| crystal | symmetry | system | functional | remark | surface energy [J/m²] |
|---|---|---|---|---|---|
| FeRh2Ge | I4/mmm | (100) surface, 4.0 Å film | PBEsol | - | 2.08 |
| NbTi2C3 | P-3m1 | (10-10) surface, 5.3 Å film | rev-vdW-DF2 | doubtful: it includes the strain energy of another functional's geometry | 3.96 |